* RuO2 (P42/mnm), N trapped at a vacancy of Ru, N next to 1 O, one O atom moved from its own site to a site of Ru, including the vacancy's formation, N taken from N2 gas, removed Ru referred to the pure element: r2SCAN+rVV10 on rescaled r2SCAN geometries (remark: not checked against measurements; run without spin, though r2SCAN would give the crystal moments) solution energy (without zero-point energy) 4.98 eV, solution energy (with zero-point energy from r2SCAN) 5.04 eV
* trigonal W₂C (ditungsten carbide) (P-31m), Taᵢ: optB86b-vdW on r2SCAN geometries (remark: not checked against measurements; it pushes an atom of W off its site) solution energy (against bulk Ta) 5.14 eV
* interstitial Ni solute atom in hydrogenated amorphous silicon carbonitride SiCN:H (21% H), charge +3, Fermi level at the gap centre, ⟨lowest-energy site⟩ averaged over the simulation cells: HSE06 on r2SCAN geometries (remark: not checked against measurements; the glass is a bond-switching model; the guest binds to a flaw of the glass in some cells; the glass settled further in some cells; charge or spin leaves the guest in some cells; this method may prefer other sites) solution energy (against a free Ni atom) -0.03 eV
* added W atom in a-SiN:H (H content 20 at.%), charge +1, Fermi level at the gap centre, ⟨lowest-energy site⟩ averaged over the simulation cells: r²SCAN (remark: not checked against measurements; the glass is a bond-switching model) solution energy (against bulk W) 2.94 eV, solution energy (against a free W atom) -4.98 eV
* added Bi atom in a-W₄N, largest interstitial voids as initial sites, relaxed, arithmetic mean over sites: PBEsol on r2SCAN geometries (remark: not checked against measurements; a learned potential made the glass; the glass settled further at some sites) solution energy (against bulk Bi) 3.01 eV
* added Ir atom in a-GeSe, charge +1, Fermi level at the gap centre, ⟨lowest-energy site⟩ averaged over the simulation cells: HSE06 on r2SCAN geometries (remark: not checked against measurements; a learned potential made the glass) solution energy (against a free Ir atom) -7.31 eV
* HfB2 (P6/mmm), N trapped at a vacancy of B, N next to 2 B, including the vacancy's formation, N taken from NH3 with release of H2, removed B referred to the pure element: PBEsol on rescaled r2SCAN geometries (remark: not checked against measurements) solution energy (without zero-point energy) 4.64 eV, solution energy (with zero-point energy from r2SCAN) 4.21 eV
* cubic HfN (hafnium nitride) (Fm-3m), Irᵢ: optB86b-vdW on r2SCAN geometries (remark: not checked against measurements; it pushes an atom of N off its site) solution energy (against bulk Ir) 9.06 eV
* orthorhombic IrSi (iridium monosilicide) (Pnma), V_Ir–Br complex, Br coordination: 6 Si + 1 Ir, vacancy E_f included, Br ref.: HBr with H₂ evolved, Ir ref.: pure element: PBEsol on rescaled r2SCAN geometries (remark: not checked against measurements) solution energy (without zero-point energy) 4.42 eV, solution energy (with zero-point energy from r2SCAN) 4.42 eV
* amorphous-phase GeSe₂, one H2O molecule, site of lowest insertion energy in one supercell, nearest atom of the unperturbed glass 2.52 Å from its center, tightest contact O–Ge 1.98 Å: PBE0-D3(BJ) on r2SCAN+rVV10 geometries (remark: not checked against measurements; a learned potential made the glass; bonds of the glass change) solution energy (from the free gas, negative if bound) -0.56 eV
* orthorhombic Ni₂Si (dinickel silicide) (Pnma), W_Ni, most stable of the symmetry-inequivalent sites: optB86b-vdW on r2SCAN geometries (remark: not checked against measurements) solution energy (against bulk W and bulk Ni) 1.45 eV
* hydrogenated amorphous Si network (H₁₂Si₁₀₈) in which 10% of the atoms are H, one Xe atom, site of lowest insertion energy in one supercell, nearest atom of the unperturbed glass 2.34 Å from its center, tightest contact Xe–H 2.60 Å: rev-vdW-DF2 on r2SCAN+rVV10 geometries (remark: not checked against measurements; a learned potential made the glass) solution energy (from the free gas, negative if bound) 0.37 eV